Crystal, Symmetry, Case, Theory, Remark, Result
Cs2NaLaCl6, P4/mmm, at 6 GPa, LDA, doubtful, mh* (harmonic average over directions) 2.921 m0
MgCdZnO3, P-3m1, P-3m1 order with 33% unlike pairs, GW (G0W0@PBEsol), -, calculated E_gap 2.26 eV
TiNb₂TaO₈, Pm, +1.6% biaxial strain in the (010) plane, r2SCAN, -, lattice parameter along the a axis 4.906 Å; b 2.920 Å; c 9.842 Å; density 6.391 g/cm3; mean nearest-neighbour (NN) spacing 1.975 Å; min. Ta–1NN distance 1.991 Å
PbBeS₂, P3m1, -, HSEsol, -, calculated E_gap 0.84 eV
NaLaW₂Se₈, I4̄, -, PBEsol, -, mh* (harmonic average over directions) 0.940 m0
In₃Cu₅O₄, Cm, -, LDA, "doubtful: the average over energy may be far from the value at the Fermi level itself, and can even change the other way", DOS within ~0.4 eV of EF 0.194 states/eV per atom
PdPtSbSn, P3m1, -, PBE, -, DOS within ~0.2 eV of EF 0.459 states/eV per atom; mean Fermi speed 6.916 10⁵ m/s
NaBiOTe, P4/nmm, -, PBEsol, -, calculated E_gap 0.19 eV
C11b TaNi₂, -, at 3 GPa, PBEsol, -, DOS within ~0.2 eV of EF 0.440 states/eV per atom; mean Fermi speed 4.187 10⁵ m/s
ordered Sn₀.₂₅Si₀.₂₅Ge₀.₅, P4̄m2, -, r2SCAN, -, mean atomic volume 24.7 Å³/atom
ZrMoSe₅, I4mm, -, SCAN, -, calculated E_gap 0.00 eV
WMoS₂Se₂, Pm, +3% biaxial strain in the (001) plane, LDA, -, mh* (harmonic average over directions) 0.683 m0
hafnium monosilicide, Cmmm, -, LDA+SOC, -, DOS within ~0.2 eV of EF 0.469 states/eV per atom
HfTa2Nb2N5, R3m, -, PET-OMat-S (machine-learned potential), -, bulk elastic modulus 281 GPa
hcp lutecium, -, -, PW91, -, DOS within ~0.2 eV of EF 1.684 states/eV per atom; mean Fermi speed 3.100 10⁵ m/s
Ga4Al2N3P3, Cm, -, MACE-MPA-0 (machine-learned potential), -, lowest q = 0 optical phonon frequency ν_opt (minus sign if imaginary) 77.70 1/cm